Computed values

AgCd₃Ta₆ (Amm2, No. 38) by r2SCAN => lattice constant a 4.774 Å, lattice constant b 4.774 Å, lattice constant c 16.38 Å, density 13.62 g/cm³, mean distance to the nearest neighbour 2.827 Å, mean distance from Ta to its 8 nearest neighbours 2.853 Å
HCdOF (Pnma, No. 62) by vdW-DF-cx (remark: doubtful: it includes the strain energy of another functional's geometry) => formation energy -1.5 eV/atom
ZnMg₆O₇ (R-3m, No. 166) by PBEsol => lowest optical phonon at the zone centre (negative if imaginary) 92.34 cm⁻¹, mean electronic relative permittivity 3.395, mean lattice thermal conductivity at 300 K 15.68 W/(m K), lattice thermal conductivity across the c axis at 300 K 18.82 W/(m K), lattice thermal conductivity along the c axis at 300 K 9.378 W/(m K), mean lattice thermal conductivity at 300 K with a single isotope of each element 16.59 W/(m K)
Ca3GaO (Pm-3m) by HSE06 => calculated band gap 0.0 eV
IrCu2Zn (I4/mmm), on the lattice of IrRh2Zn by PBEsol => resistivity times mean free path, ρλ (in the basal plane) 11.32 10⁻¹⁶ Ω m², resistivity times mean free path, ρλ (along c) 10.58 10⁻¹⁶ Ω m²
CH4 (C2/c), at 8 GPa by HISS => calculated band gap 10.7 eV
Mo₃RuC₂N₂ (P-3m1, No. 164) by PBEsol => volume 10 Å³/atom
Zn2TeS (P1) by HSE06+D3(BJ) => highest zone-centre vibration of the computed cell 343.5 cm⁻¹, energy of mixing from ZnTe and ZnS in the R-3m structure 22.7 meV/atom
Sc2TiInO (P4/mmm), on the lattice of Sc2TiAlO by LDA+U+SOC => density of states within about 0.2 eV of the Fermi level 0.619 states/eV per atom, largest spin moment on one atom 0.698 μB, largest orbital moment on one atom, in size 0.031 μB
InGaTe3 (Cmc21), +4.5% uniaxial strain along [100] by LDA => lowest optical phonon at the zone centre (negative if imaginary) 24.77 cm⁻¹
ordered PbSe₁.₅S₀.₅ (Pm, No. 6) by GLLB-SC => calculated band gap 1.3 eV
WZrGe₂Si₂ (C2/m, No. 12) by r2SCAN => volume 16 Å³/atom
Pt₂PdSb₂ (R-3m, No. 166) by PET-OMat-S (machine-learned potential) => lowest optical phonon at the zone centre (negative if imaginary) 58.73 cm⁻¹
niobium subcarbide (P-3m1, No. 164), +2.4% biaxial strain in the (10-10) plane by HISS => calculated band gap 0.0 eV [lab value: unstrained NbC0.5 (alloy, orthorhombic): band gap = 0 eV (a metal, no gap)]
PtCoSi₄ (R-3m, No. 166) by PBEsol => density of states within about 0.2 eV of the Fermi level 0.186 states/eV per atom, shear modulus (Hill average) 53.25 GPa, Young's modulus (Hill average) 145.2 GPa, elastic constant C11 254.4 GPa, elastic constant C12 124.4 GPa, elastic constant C13 144.9 GPa
Sr2CdO3 (Immm) by LDA => calculated band gap 1.8 eV
YScAu2Ge2 (P3m1), -0.8% biaxial strain in the (0001) plane by r2SCAN => strain normal to the (0001) plane 0.725 %
ZrTiC (P3m1, No. 156) by GAM => resistivity times mean free path, ρλ (in the basal plane) 13.82 10⁻¹⁶ Ω m², resistivity times mean free path, ρλ (along c) 37.54 10⁻¹⁶ Ω m²
Sr2Au3Ge (R-3m) by HSE06 => volume 23 Å³/atom
Zn₃Al (R-3m, No. 166) by r2SCAN => formation energy 0.0 eV/atom
ZnCd₅Se₆ (P3m1, No. 156) by HSE06 => calculated smallest direct gap 1.536 eV
ZrSi₂C₃ (Imm2, No. 44) by sX-LDA => calculated band gap 0.8 eV
Zn₃Au₄Zr (P4/mmm, No. 123) by PBEsol (remark: without LO-TO splitting) => highest zone-center phonon 184 cm-1
LaSi₃ (Pmmn, No. 59) by SOGGA => volume 19 Å³/atom